Computed values

## hexagonal Rn (space group P6_3/mmc, No. 194)
HSE06+D3 results
remark: doubtful: two programs disagree under rVV10
mean distance from the Rn site to its 12 nearest neighbours: 4.773 Å